DFT results

Calculations on W_3 on clean Si(100)-p(2×2) with buckled dimers (lowest-energy geometry found, no chemical reaction with the support) with r²SCAN+rVV10 (remark: this method missed its lab check; may include a change of the surface itself; an atom lies within the surface) yield a binding energy per atom relative to isolated adatoms (positive = bound) of 0.43 eV, a per-atom energy with the bulk metal as zero of 2.23 eV and a binding energy per atom relative to free atoms (positive = bound) of 6.12 eV.
With r²SCAN+rVV10, we obtain for a 6-atom Cu cluster on α-cristobalite SiO2(101) with 4.9 Si-CH3 per nm² (lowest form found, unreacted with the surface) (remark: this method missed its lab check) a binding energy per atom relative to isolated adatoms (positive = bound) of 1.80 eV, an energy to remove one atom from the cluster as an isolated adatom of 2.63 eV, a per-atom energy with the bulk metal as zero of 1.85 eV, a binding energy per atom relative to free atoms (positive = bound) of 2.28 eV, a binding energy relative to separate adsorbed clusters of 4 and 2 atoms (positive if bound) of 2.27 eV and a binding energy relative to separate adsorbed clusters of 3 and 3 atoms (positive if bound) of 3.25 eV.
Calculations on a 5-atom Ag cluster on TiN(111), with a full layer of O in the places of the next N (lowest form found, unreacted with the surface) with DFT (PBEsol) (remark: the same calculation in r2SCAN+rVV10 missed its lab check; an idealized termination) yield a binding energy per atom relative to isolated adatoms (positive = bound) of 0.75 eV, an energy to remove one atom from the cluster as an isolated adatom of 0.92 eV, a per-atom energy with the bulk metal as zero of 1.24 eV, a binding energy per atom relative to free atoms (positive = bound) of 1.85 eV and a binding energy relative to separate adsorbed clusters of 3 and 2 atoms (positive if bound) of 1.43 eV.
Calculations on a 4-atom Bi cluster on monolayer MoS2 (lowest form found, unreacted with the surface) with r²SCAN+rVV10 (remark: this method missed its lab check) yield a binding energy per atom relative to isolated adatoms (positive = bound) of 1.82 eV, an energy to remove one atom from the cluster as an isolated adatom of 3.17 eV, a binding energy per atom relative to free atoms (positive = bound) of 2.14 eV and a binding energy relative to separate adsorbed clusters of 2 and 2 atoms (positive if bound) of 3.23 eV.
With DFT (PBEsol), we obtain for a 3-atom Mo cluster on Ru(0001) (lowest form found, unreacted with the surface) (remark: the same calculation in r2SCAN+rVV10 missed its lab check) a binding energy per atom relative to isolated adatoms (positive = bound) of 0.05 eV, an energy to remove one atom from the cluster as an isolated adatom of 0.30 eV, a per-atom energy with the bulk metal as zero of 0.97 eV and a binding energy per atom relative to free atoms (positive = bound) of 6.15 eV.
With r²SCAN+rVV10, we obtain for Au5 cluster adsorbed on the bare theta-TaN(0001) surface with Ta termination (lowest-energy geometry found, no chemical reaction with the support) (remark: this method missed its lab check; the program warned about an electronic state; the slab's magnetism may be an artefact) a binding energy per atom relative to isolated adatoms (positive = bound) of -0.05 eV, an energy to remove one atom from the cluster as an isolated adatom of -0.05 eV, a per-atom energy with the bulk metal as zero of -0.86 eV, a binding energy per atom relative to free atoms (positive = bound) of 4.68 eV and a binding energy relative to separate adsorbed clusters of 3 and 2 atoms (positive if bound) of -0.03 eV.
With DFT (PBEsol), we obtain for Ru_6 cluster on the clean α-Al<sub>2</sub>O<sub>3</sub>(0001) surface (lowest-energy geometry found, no chemical reaction with the support) (remark: the same calculation in r2SCAN+rVV10 missed its lab check; the flat form isn't level) a binding energy per atom relative to isolated adatoms (positive = bound) of 2.89 eV, an energy to remove one atom from the cluster as an isolated adatom of 3.43 eV, a per-atom energy with the bulk metal as zero of 2.67 eV, a binding energy per atom relative to free atoms (positive = bound) of 5.09 eV, a binding energy relative to separate adsorbed clusters of 4 and 2 atoms (positive if bound) of 3.95 eV and a binding energy relative to separate adsorbed clusters of 3 and 3 atoms (positive if bound) of 4.99 eV.